DFT results

Within hybrid DFT (HSE06), F in an interstitial position paired with an Al dopant on a Zr site in monoclinic zirconia (No. 14) (remark: Al_Zr–F_i(0) can rearrange into a lower defect; Al_Zr–F_i can rearrange into a lower defect) is found to have a transition level (0/-2) above E$_v$ of 2.05 eV and a transition level (0/-2) below E$_c$ of 3.16 eV.